First-principles data

Au8TiZrSc2 (I4/mmm) / HSE / calculated bandgap 0.0 eV
Cu4AgNb (F-43m) / optB88-vdW / E_form 0.1 eV/atom
Al2In2NAs3 (P-4m2) / BEEF-vdW / lowest optical phonon frequency at Γ (imaginary shown as negative) 58.99 cm^-1
SnFe2Ge (P4/mmm) / HSE / calculated bandgap 0.0 eV
Fe2P2O7 (C2/m) / rev-vdW-DF2+U / largest local magnetic moment (spin contribution) 3.836 μ_B
hexagonal Gd2O2S / PBEsol+U / net magnetization 2.8 μB per atom
LaGeN2F (Cmcm), -2.4% uniaxial strain along [100], other dimensions held / HSE / lowest optical phonon frequency at Γ (imaginary shown as negative) 48.14 cm^-1
NaHf2N3 (P-3m1) / GGA-PBEsol / average volume per atom 12 Å³ per atom
PtZnGa (P-62m) / LDA (remark: doubtful: it includes the strain energy of another functional's geometry) / E_form -0.5 eV/atom
RuNaF6 (R-3) / GGA-PBEsol (remark: doubtful: it relaxed to a cell whose proportions differ from the given one's by over 8%) / elastic Debye temperature θ_D 176.8 K
Cr2MgO5 (Cmcm), cell parameters taken from MgV2O5 / HSE / N(E) within ~0.4 eV of E_F 0.146 states/eV per atom / spin polarization near the Fermi level 100 % / largest local magnetic moment (spin contribution) 1.800 μ_B
CoTa2 (I4/mcm), biaxial ε_∥ = -3%, (001) plane / PET-OMAD-S (machine-learned potential) (remark: without LO-TO splitting) / highest optical phonon frequency at Γ 286 cm^-1
HgNa2S2 (I4/mmm) / r2SCANh / calculated bandgap 2.6 eV
Bi2MgO6 (P42/mnm), biaxial ε_∥ = -0.5%, (001) plane / AM05 / average volume per atom 13 Å³ per atom
CoAg2SiO4 (I-42m) / r²SCAN / E_form -1.4 eV/atom
MoSi2-type PdTi2 (I4/mmm), biaxial ε_∥ = -1.5%, (100) plane / r2SCAN+D3(BJ) / N(E) within ~0.2 eV of E_F 0.560 states/eV per atom / Fermi velocity averaged over the Fermi surface 4.546 10⁵ m/s / strain energy 5.481 meV atom⁻¹ / average in-plane normal stress (+ tensile, − compressive) -3.825 GPa
PbTi2O5 (C2) / r²SCAN / E_form -2.8 eV/atom
AlCoNiTi (F-43m) / GGA-PBEsol / lowest optical phonon frequency at Γ (imaginary shown as negative) 158.3 cm^-1
Zn3CaS2Se2 (R3m) / evGW@r2SCAN / calculated bandgap 2.9 eV
SnIn (P4/mmm), external pressure of 4 GPa / PBEsol+D3(BJ)-ATM / lowest optical phonon frequency at Γ (imaginary shown as negative) 35.28 cm^-1
ZrTlLiF6 (P312) / r2SCAN+rVV10 / E_form -3.4 eV/atom
In3PAs2 (I4/mmm) / LDA / N(E) within ~0.2 eV of E_F 0.540 states/eV per atom
Cu4ZnZr (F-43m) / r²SCAN / average volume per atom 14 Å³ per atom
hexagonal WSi2 / PET-OMAD-S (machine-learned potential) / incompressibility 215 GPa [lab value: WSi2 (I4/mmm): bulk modulus 222 GPa]